Task: estimate the r2SCAN on r2SCAN+rVV10 geometries result for one N2 molecule in x = 1.5 composition of a-SiOₓ modeled by Si44O66 (at one cell's bottleneck, in a ring of 7 Si and 7 O atoms, centred 2.27 Å from the nearest atom of the undisturbed glass, closest contact N to O 2.54 Å) (remark: not checked against measurements; the glass is a bond-switching model; the top is approximate, as no saddle converged).
Answer: barrier to permeation (highest point of the easiest path through the glass, relative to the free gas) 1.20 eV

Task: estimate the DD-r2SCAN result for an interstitial lithium atom complexed with an iron-for-gallium substitution in β-Ga2O3 (#12) (energetically preferred configuration in each charge state) (remark: the pair may not be bound; not checked against measurements).
Answer: relaxation volume (charge +2, Fermi level at the valence band top) 5.4 Å³ and relaxation volume (charge +2, Fermi level at the conduction band bottom) 19.8 Å³

Task: estimate the r2SCAN+rVV10 result for the band of the Ti-Cl stretch of Cl bonded to Ti (one mode per cell) at the reacting site after the step HfCl4 → HfCl3* + Cl* on adsorbate-free TiN(100) (1.2 nm² surface cell) (remark: the product may have lower forms).
Answer: mean length of the stretching bonds 2.354 Å and Cartesian force constant between the bond's two atoms (along the bond) 5.2 eV/Å²

Q: What does r2SCAN+rVV10 give for a vacuum-separated Hf0.5Zr0.5O2 (101) slab containing 6 cation planes and constructed from the tetragonal structure (space group P42/nmc) (indexed on a 3.6 × 3.6 × 5.2 Å cell, Hf and Zr in alternate planes, with 2 H2O taken up on each face, doped with 1 La for Hf and 1 interstitial H per 45 Å² cell, dopants in the outermost cation layer at the face with the higher vacuum level before doping) (remark: not checked against measurements; sensitive to the arrangement of H)?
A: The change on doping in the vacuum-level step (face with the higher vacuum level before doping minus face with the lower vacuum level before doping) is -0.91 eV.